1. Cs2AgCuBr4 in Fddd: HSE06 calculated lowest direct bandgap 3.52 eV, calculated SOC-corrected band gap 3.50 eV
2. intermetallic Ca3RhZn in #59: r²SCAN lightness in the CIE L*a*b* color space 78, a* 1, CIELAB yellow-blue coordinate b* 1, C* 1
3. potassium indium molybdenum fluoride K2InMoF6 in #59: r2SCAN+U b-axis hole effective mass 3.1 m_0, hole mass along the a-axis 24 m_0
4. rubidium thallium tungsten sulfide Rb3TlW2S8 in #164: r2SCAN+rVV10 density-of-states mass of conduction electrons 2.5 m_0, effective density of states for electrons at T = 300 K 9.8e+19 cm^-3, spacing of the two lowest CBs 0.16 eV, effective mass of a hole (m*_h) 1.3 m_0, m_h* (DOS) 2.1 m_0, VB effective density of states at 300 K 7.8e+19 cm^-3
5. Na2Mn2PaSe6 in C2/m: r2SCAN+rVV10 μ_Mn 4.15 μ_B, μ_Pa 0.24 μ_B
6. Na5Np3O12 in P-62m: r2SCAN+U calculated width of the forbidden gap in the insulating spin sub-band 1.78 eV
7. CaB2TeO6 in #148: r²SCAN convex hull distance ΔE_hull 116 meV atom⁻¹, cohesive energy per atom 5.65 eV atom⁻¹, density ρ 4.02 g/cm3, formation energy per atom including spin-orbit coupling -2.260 eV atom⁻¹
8. CsKZrSe3 in C2/c: r2SCAN+rVV10 shifted to the HSE06 gap refractive index at 589 nm nearly normal to the bc plane 2.22, index of refraction along b at a wavelength of 589 nm 2.47, principal index of refraction at λ = 589 nm with vibration direction 6° from c 2.57
9. intermetallic Co2Ni3Cu in #123: r²SCAN Bader volume averaged over Co sites 10.4 Å3, Bader volume averaged over Ni sites 10.9 Å3, Bader volume averaged over Cu sites 10.8 Å3
10. PdSe2 in P21/c: r2SCAN+rVV10 m_h* (DOS) 2.2 m_0, VB effective density of states at 300 K 8.1e+19 cm^-3, energy separation ΔE to the next valence band 0.82 eV
11. Sr2CaPdPt6B2 in #166: r²SCAN intraband plasma frequency 2.79 eV, square root of the mean-square Fermi velocity 5.35 ×10⁵ m/s, ρλ 35.8 ×10⁻¹⁶ Ω m², lowest free-carrier plasma energy 2.35 eV, maximum plasma frequency 3.52 eV, ρλ along the most favorable axis 24.2 ×10⁻¹⁶ Ω m²
12. lanthanum ytterbium sulfide La2YbS4 in #122: r²SCAN electron eff. mass (ab plane) 0.72 m_0, effective electron mass in the c direction 0.89 m_0
13. yttrium rhodium indium germanide Y4Rh2InGe4 in #12: r²SCAN real permittivity ε′ at 633 nm 4.9, imaginary part of the relative permittivity at 633 nm 19
14. intermetallic Ba3Ag2Bi4 in #12: r2SCAN+rVV10 g(E_F) 0.083 per eV per atom
15. Sr2N2I in #15: r²SCAN formation energy -1.11 eV atom⁻¹
16. Ca2OsH6 in Fm-3m: HSE06 calculated band gap 4.00 eV
17. intermetallic TbCd3 in #194: r²SCAN Tb 5d PDOS at E_F (states/eV/Tb atom) 1.17, Cd 4d PDOS at E_F (states/eV/Cd atom) 0.011
18. HgIn6Te4 in P-1: r2SCAN+rVV10 Bader partial charge averaged over Hg sites -0.28 e, Bader partial charge averaged over In sites 0.52 e, Bader partial charge averaged over Te sites -0.72 e
19. VMnFe14 in Cmmm: r²SCAN closest Fe–Fe contact distance 2.45 angstrom, shortest Mn–Fe distance 2.49 angstrom, shortest V–Fe distance 2.49 angstrom
20. Hf5VSi4 in P4/m: r²SCAN number of electrons in occupied 5d states per Hf atom 3.2, occupied Hf 5d band centre relative to E_F -2.24 eV, number of electrons in occupied 3d states per V atom 3.8, occupied V 3d band centre relative to E_F -1.48 eV, number of electrons in occupied 3p states per Si atom 3.0, occupied Si 3p band centre relative to E_F -3.44 eV
21. intermetallic Ca6Cu2Al in #71: r²SCAN spectral reflectance R(λ) at 450 nm 55 %, spectral reflectance R(λ) at 550 nm 64 %, spectral reflectance R(λ) at 633 nm 65 %, spectral reflectance R(λ) at 650 nm 65 %
22. gadolinium indium sulfide Gd3InS6 in #58: HSE06 calculated lowest direct bandgap 1.83 eV
23. intermetallic BaNiRh2 in #160: r²SCAN intraband plasma frequency 3.18 eV, square root of the mean-square Fermi velocity 2.85 ×10⁵ m/s, ρλ 19.0 ×10⁻¹⁶ Ω m², lowest free-carrier plasma energy 0.60 eV, maximum plasma frequency 3.87 eV, ρλ along the most favorable axis 12.9 ×10⁻¹⁶ Ω m²
24. EuScSi2O7 in #5: r²SCAN depth of the other spin channel's band edge below the valence band maximum 0.40 eV, opposite-spin conduction band edge above the CBM 3.85 eV